Calculated properties

crystal; space group; case; theory; remark; result
non-crystalline InGaZnO4 formed by cooling at 270 kelvin per picosecond; -; "O vacancy holding one H (charge -1; with two electrons trapped on metals)"; DFT-r2SCAN; "not checked against measurements; a learned potential made the glass; without the cell's charged background, about 0.2 eV higher per unit of positive charge; with the core hole its sign may differ; most sites may ionize in a larger cell; some sites aren't minima in HSE06; most sites include a lasting rearrangement of the glass; most sites are probably less stable than at charge +1"; "average over 22 defect sites of the mean initial-state O 1s core-level binding-energy shift of O atoms within 4 Å of the defect, relative to the same atoms without the defect -0.05 eV; initial-state ΔEB(O 1s) (mean for the defect's O neighbors within 4 Å, referenced to the same atoms in the defect-free cell, lowest of 22 sites) -0.25 eV; defect-induced change in the average initial-state 1s binding energy of the same oxygen atoms within 4 Å of the defect (maximum across 22 sites) 0.21 eV"
Rb–In pair (neutral atoms, isolated); -; lowest electronic state found, relative to the separate atoms; scalar-relativistic CCSD(T); not checked against measurements; "interaction energy at a separation of 0.4 Å 5169.7 eV; interaction energy at a separation of 0.45 Å 3643.8 eV; interaction energy at a separation of 0.5 Å 2650.0 eV; interaction energy at a separation of 0.6 Å 1518.8 eV; interaction energy at a separation of 0.7 Å 920.1 eV; interaction energy at a separation of 0.8 Å 560.4 eV"
S-substitutional P in freestanding ML 1T-HfS2; -; -; r2SCAN+rVV10; -; most stable charge state for EF at midgap -1 e
dissociation step *CHNH → *CH + *NH on the (10-15) facet of Ru; -; -; RPBE//rev-vdW-DF2; not checked against measurements; reaction energy for separately adsorbed reactants and products -0.61 eV
the aqueous equilibrium [Cd(HO2)2(H2O)4] + HO2⁻ ⇌ [Cd(HO2)3(H2O)2]⁻ + 2 H2O; -; ligand, in any protonation state: peroxide; r2SCAN-D4/SMD//B3LYP-D4 with no outer waters; "the same calculation in ωB97M-V/SMD missed its lab check; the method's mean absolute error on like measurements is 8.8 log units"; binding constant expressed as log10 K at 25 °C 7.5
monolayer SnSe in the SnS structure; -; at -2% strain along the zigzag axis with the other axis held, relaxed from a polar start; DFT-r2SCAN; not checked against measurements; "lattice constant along the armchair (AC) axis 4.609 Å; length of the zigzag lattice vector 4.075 Å; thickness t between the top and bottom planes of atoms 2.96 Å; off-centre shift of the cations in the armchair direction 0.428 Å; 2D in-plane polarisation 358 pC/m; metal-ion effective charge averaged over its polar off-centering 4.9 e"
non-crystalline In–Ga–Zn oxide with [In]:[Ga]:[Zn] = 2:2:1; -; "O atom (bonded to 3 In; 2.62 Å from the defect) at interstitial H (charge -1; as H on metal; nearest metals In at 2.0 Å, Ga at 2.1 Å, In at 2.2 Å, Ga at 2.6 Å and Ga at 3.0 Å)"; DFT-r2SCAN; "not checked against measurements; a learned potential made the glass; usually not the lowest form at this charge; without the cell's charged background, about 0.2 eV higher per unit of positive charge; with the core hole its sign may differ"; "initial-state contribution to the O 1s binding energy shift from the average over O atoms in the defect-free film -0.78 eV; initial-state oxygen 1s core-electron binding energy minus that of the same atom without the defect -0.24 eV"
freestanding (-111)-oriented monoclinic HfO2 (P21/c) thin film with a thickness of 6 cation layers; -; bare, doped with 2 Dy for Hf and 1 O vacancy per 44 Å² cell, dopants in the outermost cation layer; one-shot HSE06 on r2SCAN+rVV10 orbitals and geometries; the same calculation in r2SCAN+rVV10 missed its lab check; segregation energy from the film's middle (negative if favorable) -1.136 eV per Dy
monoclinic (P21/c) HfO2 with V on 3.12% of cation sites and N on 1.56% of anion sites; -; stress-free, one quasi-random Hf31VO63N cell; r2SCAN+rVV10; not checked against measurements; "polycrystalline bulk modulus in the Hill approximation 188 GPa; Hill average of the shear modulus, μH 101 GPa"
surface reaction Al(CH3)3* + TiCl4* ⟶ Al(CH3)3Cl* + TiCl3* on the Al-terminated Al3Ti(110) slab; -; -; harmonic transition-state theory on rev-vdW-DF2; "this method missed its lab check on barriers; further bonds break past the saddle"; "log10 of the forward rate constant in s⁻¹ at 200 °C, per site at unit coverages -1.5; log10 of the forward rate constant in s⁻¹ at 300 °C, per site at unit coverages 1.2; log10 of the forward rate constant in s⁻¹ at 400 °C, per site at unit coverages 3.1; log10(k_rev/s⁻¹) at 300 °C, per site at unit coverages 5.4"
non-crystalline Ga2O3; -; "O vacancy (charge +1; the missing O was bonded to 3 Ga; nearest metals Ga at 1.7 Å, Ga at 1.8 Å, Ga at 2.1 Å, Ga at 3.1 Å and Ga at 3.1 Å)"; HSE06 on r2SCAN geometries; "not checked against measurements; a learned potential made the glass; this form is never the stable one in HSE06"; "standard deviation of the full EPR spectrum due to In, Ga and H hyperfine splittings 100.8 mT; standard deviation of the complete electron paramagnetic resonance line shape from hyperfine coupling to all indium, gallium and hydrogen nuclei but the single largest contributor 13.4 mT; fractional spin participation ratio in a supercell of approximately 180 atoms 0.030"
gaseous AlMe2Et; -; name: ethyldimethylaluminium; ωB97M-V//ωB97X-D3(BJ); -; "ionisation energy (vertical) 9.26 eV; IP_ad 8.34 eV"
pseudomorphic Au on TiN(111) with a full monolayer of O on the next N sites; -; -; DFT-PBEsol; "the same calculation in r2SCAN+rVV10 missed its lab check on wetting; an idealized termination"; "per-atom energy of deposited monolayer 1 relative to the unstrained bulk metal (negative if the film wets the substrate) 0.89 eV; energy per atom to add ML 2, referenced to strain-free bulk metal 0.15 eV; energy per atom to add ML 3, referenced to strain-free bulk metal 0.01 eV; areal energy cost of depositing the first monolayer from the bulk metal (negative if favorable) 1.84 J m-2; energy released per atom on forming the first monolayer from free gas-phase atoms (positive if exothermic) 2.84 eV"
SiO2 layer on Si(001); -; Si dangling bond (backed by three Si, a centre of the Pb family) near the interface, 0.9 Å into the Si from interface 1, total charge +1, reaction: Si-H + H on an anion → bare Si + H2; HISS; "one path at one site in one model; the H2 is bound to the site; may include a change elsewhere in the stack; the reactants have a lower arrangement; the same calculation in HSE06 missed its lab check"; "activation energy of the forward reaction 1.14 eV; ΔE_rxn 0.57 eV"
H_i defect in amorphous In-Zn oxide, cation ratio In:Zn = 1:1; -; -; DD-PBE0; "a learned potential made the glass; not checked against measurements"; site-to-site standard deviation of the minimum single-hop proton migration barrier to another O, q = +1 0.29 eV
reaction Co(Cp)* → Co(cyclo[CCHCHCHCH])* + H* on Si-terminated CoSi2(111); -; -; rev-vdW-DF2; this method puts whole depositions too far uphill; reaction energy for separately adsorbed reactants and products 0.49 eV
gaseous LaF; -; name: lanthanum monofluoride; ωB97M-V//ωB97X-D3(BJ); spin-contaminated; GS spin multiplicity 1
Pt(111) + 3.7 F nm⁻² (terrace); -; etch step *PtF2 + *F → PtF3(g) (the Pt is an adatom, and takes F from the terrace), 1.07 nm² cell; r2SCAN+rVV10; "its electronic state is in doubt; the open-shell product is less sure"; ΔZPE for the step to the separated products -0.03 eV
cyclo[CH(SiH2)CHCHCHCH] adsorbed on Si-terminated MnP-type RhSi(011) (axes b < a < c); -; -; RPBE//rev-vdW-DF2; the same calculation in rev-vdW-DF2 missed its lab check; reaction energy to form it from the gases SiH4, CH4 and H2 5.61 eV
polar Pca2₁ phase of ZrO2 with 6.25 cat.% Ce; -; (001) film at -3% biaxial strain, one quasi-random Zr30Ce2O64 cell, uniform polarization reversal with oxygen crossing the cation planes, through Pbcm; r2SCAN+rVV10; not checked against measurements; "barrier height for polarization switching 92.4 meV per formula unit; energy of the switched state relative to the initial state, with the dopant sites unchanged -0.1 meV per formula unit; Ps = ΔP/2 along the c axis 66.0 μC/cm²"
uncovered (111) face of aluminum; -; C atom (bonded to 2 C and O, and to Al of the surface) of intact adsorbed acetylacetone (enol), coverage 0.91 per nm²; RPBE ΔSCF on r2SCAN+rVV10 geometries; its lab check passed, but had no case like this; C 1s core-level binding energy relative to EF (calibrated against one experimental peak) 285.46 eV
β-Si3N4(0001) with 6.0 NH2 and 6.0 NH per nm²; -; band of the antisymmetric N-H stretch of NH2 bonded to Si (2 modes per cell) at the reacting site after the step N-H* + Hf(NMe2)4 → N-Hf(NMe2)3* + HNMe2, 1.5 nm² cell; DFT-PBEsol; "not checked against measurements; the product may have lower forms"; infrared intensity I⊥ (per cell, field perpendicular to the surface plane) 0.7 km/mol
RhAl intermetallic; Pm-3m; freestanding NW (wire axis ∥ [110], D = 1.2 nm), 36 atoms per repeat, as Al18Rh18; DFT-r2SCAN; -; "average bond length change upon relaxation from the ideal cut -1.2 %; maximum transverse internuclear separation d_max in the wire 10.9 Å"
gas-phase protolysis WH2Cp2 + HCl → WH2CpCl + CpH; -; -; ωB97M-V//ωB97X-D3(BJ); -; "κ_Eck at 100 °C for the highest-lying TS 1; κ_Eck at 200 °C for the highest-lying TS 1; κ_Eck at 300 °C for the highest-lying TS 1; κ_Eck at 400 °C for the highest-lying TS 1"
Pd at the coincidence interface of Mo(001) with TiN(001); -; one solute atom per 0.79 nm², matched at 8:9 surface cells, rotated by 45°, TiN strained by -0.7% and -0.7%; RPBE; "the same calculation in r2SCAN missed its lab check; an idealized interface, with no sites tried inside the TiN"; change in Griffith work of interfacial separation per solute atom (Rice-Wang, negative if embrittling), solute on the molybdenum fracture surface 0.46 eV
3C-Ag; -; V_Ag-Zr_Ag pair, in the lowest form on its migration path; DFT-r2SCAN; "a rival form or path lies close; the same calculation in PBEsol missed its lab check"; Ω_rel -0.5 Å³
gas-phase reaction Nb(NEt2)5 + H2O → Nb(NEt2)4(OH) + HNEt2; -; -; PBE0-D3(BJ); -; "size of the imaginary frequency along the reaction coordinate at the transition state 767 1/cm; d(O-H) of the breaking bond in the transition state 1.131 Å; d(Nb-N) of the breaking bond in the transition state 2.278 Å; r‡(N···H), forming 1.410 Å; r‡(Nb···O), forming 2.340 Å"
H-covered, 2×2-reconstructed InP(001) surface; -; "reaction Mg(C5H5)2(g) + H* → MgC5H5* + C5H6(g) (exchange with a surface group; the molecule's C atom bonds to the surface group's H atom, and the rest of the molecule stays on the surface) at a surface P atom, one H on each dimer, 1.39 nm² cell"; RPBE//r2SCAN+rVV10; not checked against measurements; "adsorption energy prior to reaction, negative for binding 0.52 eV; reaction energy from separated reactants to separated products 0.16 eV; reaction energy to the adsorbed product state, referenced to the separated reactants, before desorption 0.98 eV; desorption energy of the gaseous product -0.82 eV"
reaction Si2H6* → 2 SiH3* on Si-terminated tetragonal MoSi2(112) precovered with 12.1 O per nm²; -; 1.24 nm² cell; harmonic transition-state theory on r2SCAN+rVV10//rev-vdW-DF2; "the same calculation in rev-vdW-DF2 missed its lab check on clean surfaces' barriers; the surface itself rearranges; the layer has a lower arrangement that the search missed; the layer rearranges into a lower form than its reference; may include a further rebuilding of the surface; only an estimate, as no saddle converged"; "log10 of the forward rate coefficient in s⁻¹ at 200 °C -11.0; log10 of the forward rate coefficient in s⁻¹ at 300 °C -7.0; log10 of the forward rate coefficient in s⁻¹ at 400 °C -4.3; log10(k_rev/s⁻¹) at 300 °C, per site at unit coverages -6.9"
non-crystalline In–Ga–Zn oxide with [In]:[Ga]:[Zn] = 1:3:6; -; "O atom (neighbours Ga at 1.88 Å (which has 4 O), Zn at 2.03 Å (4 O), Zn at 2.04 Å (4 O), Zn at 2.08 Å (3 O); 2.91 Å from the defect) at interstitial H (charge -1; as H on metal; nearest metals Zn at 1.7 Å, Zn at 1.7 Å, Zn at 2.9 Å, Ga at 3.0 Å and Zn at 3.3 Å)"; DFT-r2SCAN; "not checked against measurements; a learned potential made the glass; usually not the lowest form at this charge; includes a lasting rearrangement of the glass; without the cell's charged background, about 0.2 eV higher per unit of positive charge; with the core hole its sign may differ"; "initial-state contribution to the O 1s binding energy shift from the average over O atoms in the defect-free film 0.81 eV; initial-state oxygen 1s core-electron binding energy minus that of the same atom without the defect 0.61 eV"
platinum copper boride Pt9Cu3B5; P-62m; r2SCAN structure; PBEsol + Boltzmann transport with a constant mean free path; not checked against measurements; "orbital contribution to the transverse MR ratio (3-axis avg., B·λ = 100 T·nm) 1.7 %; orbital contribution to the transverse MR ratio (3-axis avg., B·λ = 1000 T·nm) 62 %; longitudinal orbital magnetoresistance Δρ/ρ at Bℓ = 100 T nm, averaged over three axes 0.72 %; longitudinal orbital magnetoresistance Δρ/ρ at Bℓ = 1000 T nm, averaged over three axes 22 %"
the gas-phase reaction SiH3(NiPr2) → SiH2(NiPr2) + H; -; -; PBE0-D3(BJ); -; "enthalpy of bond dissociation at 298 K 350.3 kJ mol⁻¹; ΔS_rxn at 298 K and 1 bar 114 J/(mol K)"